First-principles data

We ran DFT (PBEsol) on a kink in the [001]-directed step bounding the (110) terrace of cubic Mo [Im-3m] (from the unreconstructed (14 7 -1) vicinal surface, kink spacing 10.9 Å, terrace width 6.6 Å) and found that its kink relaxation energy (unrelaxed minus relaxed) is 52 meV and its number of missing neighbors within 3.25 Å per kink, in excess of those of the straight step is 1. We ran DFT (PBEsol) on a kink site along a close-packed A-type step edge (square microfacet) on the (111) face of cubic Cu [Fm-3m] (from the unreconstructed (9 7 13) vicinal surface, kink spacing 6.3 Å, terrace width 8.5 Å) and found that its kink relaxation energy (unrelaxed minus relaxed) is 22 meV and its number of missing neighbors within 3.03 Å per kink, in excess of those of the straight step is 1.